Computed values

Q: What does rev-vdW-DF2 give for the (100) surface of HfVGe (P4/nmm) (11.0 Å film)?
A: The average DOS within approximately ±0.2 eV of the Fermi level is 0.760 states/eV per atom.

Q: What does DFT-PBEsol give for the HfZrTi2N4(110) surface (P4mm, No. 99) (film thickness 8.8 Å)?
A: The average DOS within approximately ±0.2 eV of the Fermi level is 0.481 states/eV per atom.

Q: What does DFT-HSE06 give for the Hf3Se(110) surface (Cmcm, No. 63) (film thickness 10.1 Å)?
A: The average DOS within approximately ±0.2 eV of the Fermi level is 0.666 states/eV per atom.

Task: estimate the DFT-HSE06 result for NiCuAl2 (Fm-3m).
Answer: average DOS within approximately ±0.2 eV of the Fermi level 0.178 states/eV per atom and mean Fermi speed 13.07 10⁵ m/s

Q: What does DFT-r2SCAN give for the Pt3Zn2(110) surface (P4/mmm, No. 123) (film thickness 6.0 Å) (remark: doubtful)?
A: The average DOS within approximately ±0.2 eV of the Fermi level is 0.540 states/eV per atom.

Task: estimate the DFT-PBEsol result for the Hf2MnIn(110) surface (P4/mmm, No. 123) (film thickness 6.6 Å).
Answer: average DOS within approximately ±0.2 eV of the Fermi level 1.053 states/eV per atom

Q: What does DFT-r2SCAN give for the (100) surface of Y2InSn2 (P4/mbm) (11.6 Å film) (remark: doubtful)?
A: The average DOS within approximately ±0.2 eV of the Fermi level is 0.422 states/eV per atom.

Q: What does r²SCAN+SOC give for the BaIn3Bi2(001) surface (C2/m, No. 12) (film thickness 7.9 Å) (remark: doubtful)?
A: The average DOS within approximately ±0.2 eV of the Fermi level is 0.406 states/eV per atom.